Calculated properties

## Ru3Ta (Pm-3m, No. 221)
r2SCAN results
incompressibility: 300 GPa

## NiMo3Te3 (P21/m)
r2SCAN+rVV10 results
average volume per atom: 24.2 Å^3/atom

## Ni4Mn3Mg (P4/mmm, No. 123)
r2SCAN results
E_form: -0.25 eV per atom

## Mg3WP4 (Pca21)
r2SCAN+rVV10 results
calculated bandgap energy: 0.56 eV

## La2SrGeO6 (P21/c, No. 14), NM calculation
r2SCAN+U results
average volume per atom: 13.9 Å^3/atom

## MgMo2O7 (magnesium dimolybdate) (R-3, No. 148)
r2SCAN results
incompressibility: 15 GPa

## hexagonal Cr5Si3
r2SCAN results
incompressibility: 160 GPa

## PbGeAs2 (310) surface (I-42d, No. 122)
r2SCAN+rVV10 results
remark: perhaps lowered by a distortion
surface energy per unit area: 0.45 J m-2

## DyK3F6 (P-3m1, No. 164)
r2SCAN results
E_form: -3.58 eV per atom

## MgNaSb (F-43m, No. 216)
HSE06 results
calculated min. direct gap: 1.78 eV

## Co3Mn4Ge (P-6m2, No. 187)
r2SCAN results
calculated bandgap energy: 0.00 eV

## ordered Ba0.2Ca0.8Te (R-3m, No. 166), compare: mixture
BEEF-vdW results
formation energy calculated with the BEEF-vdW functional: -1.704 eV per atom
BEEF-vdW ensemble standard deviation of the formation energy: 0.137 eV per atom
spread in the energy relative to the mixture of competing phases: 3 meV atom⁻¹
fraction of ensemble samples in which its formation from the competing phases is energetically favourable: 0.00 %